Calculated properties

formula, space group, method, result
Au₁₂Zn₆Ge, R3̄, r2SCAN, Ge 4p PDOS per atom integrated over occupied states 3.0; occupied Ge 4p band center relative to the Fermi level -3.91 eV
Sc₃Zn₄Al₂, C2/m, r2SCAN, Sc 3d PDOS per atom integrated over occupied states 2.1; occupied Sc 3d band center relative to the Fermi level -1.65 eV; Zn 3d PDOS per atom integrated over occupied states 9.9; occupied Zn 3d band center relative to the Fermi level -7.42 eV; Al 3p PDOS per atom integrated over occupied states 3.2; occupied Al 3p band center relative to the Fermi level -2.55 eV
C₇H₄Cl₂O, P2₁/c, r2SCAN+rVV10, C 2p PDOS per atom integrated over occupied states 2.7; C 2p-band center vs. VBM (occupied states) -4.84 eV; H 1s PDOS per atom integrated over occupied states 0.7; H 1s-band center vs. VBM (occupied states) -5.68 eV; O 2p PDOS per atom integrated over occupied states 4.6; O 2p-band center vs. VBM (occupied states) -3.35 eV
C10H10N4O2, P-1, r2SCAN+rVV10, N 2p PDOS per atom integrated over occupied states 3.3; N 2p-band center vs. VBM (occupied states) -4.38 eV
Gd2Zn(SO4)2(TeO3)2, P-1, r2SCAN, O 2p PDOS per atom integrated over occupied states 4.9; O 2p-band center vs. VBM (occupied states) -2.82 eV
Tl₂SrGeI₆, R3, r2SCAN+rVV10, I 5p PDOS per atom integrated over occupied states 5.4; I 5p-band center vs. VBM (occupied states) -1.50 eV
C₅H₉Cl₅MoNO₂, P2₁, r2SCAN+rVV10, N 2p PDOS per atom integrated over occupied states 3.6; N 2p-band center vs. VBM (occupied states) -8.14 eV; H 1s PDOS per atom integrated over occupied states 0.6; H 1s-band center vs. VBM (occupied states) -6.24 eV; Mo 4d PDOS per atom integrated over occupied states 3.9; Mo 4d-band center vs. VBM (occupied states) -4.27 eV
Ba₃Al₂Sn₃, Cmcm, r2SCAN, Ba 5p PDOS per atom integrated over occupied states 6.0; occupied Ba 5p band center relative to the Fermi level -14.22 eV; Al 3p PDOS per atom integrated over occupied states 2.3; occupied Al 3p band center relative to the Fermi level -3.25 eV; Sn 5s PDOS per atom integrated over occupied states 1.5; occupied Sn 5s band center relative to the Fermi level -7.23 eV
K₂CuAs, Cmcm, r2SCAN+rVV10, As 4p PDOS per atom integrated over occupied states 4.6; As 4p-band center vs. VBM (occupied states) -1.59 eV
SrCaPd₂In₄, Amm2, r2SCAN, Pd 4d PDOS per atom integrated over occupied states 9.4; occupied Pd 4d band center relative to the Fermi level -3.20 eV; In 5s PDOS per atom integrated over occupied states 1.2; occupied In 5s band center relative to the Fermi level -5.67 eV; In 5p PDOS per atom integrated over occupied states 2.4; occupied In 5p band center relative to the Fermi level -2.56 eV
Ba₂BiPdO₆, C2/m, r2SCAN, Pd 4d PDOS per atom integrated over occupied states 8.2; Pd 4d-band center vs. VBM (occupied states) -2.73 eV; O 2p PDOS per atom integrated over occupied states 5.1; O 2p-band center vs. VBM (occupied states) -2.14 eV
ZrVPd₆, P4/mmm, r2SCAN, Zr 4d PDOS per atom integrated over occupied states 2.8; occupied Zr 4d band center relative to the Fermi level -3.27 eV; V 3d PDOS per atom integrated over occupied states 3.6; occupied V 3d band center relative to the Fermi level -1.82 eV; Pd 4d PDOS per atom integrated over occupied states 9.3; occupied Pd 4d band center relative to the Fermi level -3.19 eV